Calculated properties

Compound, System, Theory, Remark, Result
the Σ17 (410)[001] symmetric tilt grain boundary in fcc Ir, -, r2SCAN, this method missed its lab check, specific grain boundary energy 1.995 J m-2; excess volume per unit area 0.40 Å
Σ33 (225)[1-10] symmetric tilt grain boundary in CsCl-type RuAl, -, r2SCAN, not checked against measurements; a lower structure may exist, specific grain boundary energy 1.4 J m-2; excess volume per unit area 0.43 Å
the Σ21 (541)[-111] symmetric tilt grain boundary in fcc Cu, -, RPBE, the same calculation in r2SCAN missed its lab check, interfacial energy of the grain boundary 0.703 J m-2
Σ5 (210)[001] symmetric tilt grain boundary in CsCl-type NiAl, -, RPBE, not checked against measurements, interfacial energy of the grain boundary 0.974 J m-2
asymmetric 48.9° grain boundary (1 -4 0)/(-10 -2 7) (Σ51) in CsCl-type IrAl, -, PBEsol, not checked against measurements, specific grain boundary energy 1.65 J m-2
the Σ59 (553)[1-10] symmetric tilt grain boundary in diamond-cubic Ge, -, r2SCAN, not checked against measurements; may depend on the cell's size, interfacial energy of the grain boundary 0.361 J m-2; excess volume per unit area 0.07 Å
Σ59 (553)[1-10] symmetric tilt grain boundary in rock-salt MgO, -, HSE06, not checked against measurements, interfacial energy of the grain boundary 2.344 J m-2
the (10-12) twin boundary in WC-type TaN, -, r2SCAN, not checked against measurements, specific grain boundary energy 1.331 J m-2; excess volume per unit area 0.49 Å
(113) twin boundary in TiSi₂ with the C54 structure, conventional cell with a the shortest and c the longest edge, RPBE, not checked against measurements, interfacial energy of the grain boundary 1.250 J m-2
"Σ3 asymmetric tilt GB in fcc Rh, (331̄) plane of one grain facing (1 1 13) of the other, tilt axis [11̄0]", -, PBEsol, the same calculation in r2SCAN missed its lab check, interfacial energy of the grain boundary 1.207 J m-2
symmetric Σ57 (445) tilt boundary about [11̄0] in bcc-W, -, r2SCAN, this method missed its lab check, interfacial energy of the grain boundary 2.698 J m-2; excess volume per unit area 0.31 Å
"hcp-Re symmetric tilt GB, GB plane (303̄2), tilt axis [12̄10]", -, RPBE, the same calculation in r2SCAN missed its lab check, interfacial energy of the grain boundary 1.259 J m-2
the Σ3 (55-7)/(-1-13)[1-10] asymmetric tilt grain boundary in fcc Au, -, RPBE, the same calculation in r2SCAN missed its lab check; a lower structure may exist; may depend on the cell's size, interfacial energy of the grain boundary 0.223 J m-2
the (113)[1-10] symmetric tilt grain boundary in C11b MoSi2, -, r2SCAN, not checked against measurements, specific grain boundary energy 2.186 J m-2; excess volume per unit area 0.45 Å
the (10-12)[1-210] symmetric tilt grain boundary in hcp Hf, -, RPBE, the same calculation in r2SCAN missed its lab check, interfacial energy of the grain boundary 0.402 J m-2
Σ3 (554̄)//(1̄1̄8) asymmetric tilt boundary about [11̄0] in body-centered cubic molybdenum, -, r2SCAN, this method missed its lab check, specific grain boundary energy 1.198 J m-2; excess volume per unit area 0.13 Å
Σ9 (114)[1-10] symmetric tilt grain boundary in bcc Nb, -, r2SCAN, this method missed its lab check; a lower structure may exist, specific grain boundary energy 1.199 J m-2; excess volume per unit area 0.09 Å
"hcp-Ru symmetric tilt GB, GB plane (404̄1), tilt axis [12̄10]", -, PBEsol, the same calculation in r2SCAN missed its lab check, interfacial energy of the grain boundary 1.888 J m-2
Σ5 (310)[001] symmetric tilt grain boundary in β-Sn, -, RPBE, the same calculation in r2SCAN missed its lab check; a lower structure may exist; may depend on the cell's size; the boundary is a wide layer, interfacial energy of the grain boundary 0.192 J m-2
Σ9 (110) twist grain boundary in bcc Ta, -, RPBE, the same calculation in r2SCAN missed its lab check, interfacial energy of the grain boundary 0.531 J m-2
(404̄3) twin boundary of WC (WC structure), -, r2SCAN, not checked against measurements, interfacial energy of the grain boundary 3.666 J m-2; excess volume per unit area 0.24 Å
asymmetric 65° grain boundary (5 -2 11)/(-6 -1 9) in D022 Al3Ti, -, PBEsol, not checked against measurements, specific grain boundary energy 1.2 J m-2
(112) twin grain boundary in monoclinic HfO₂, -, PBEsol, not checked against measurements; a lower structure may exist, interfacial energy of the grain boundary 1.578 J m-2
Σ19 (532)[-111] symmetric tilt grain boundary in rock-salt TiN, -, RPBE, not checked against measurements, interfacial energy of the grain boundary 2.219 J m-2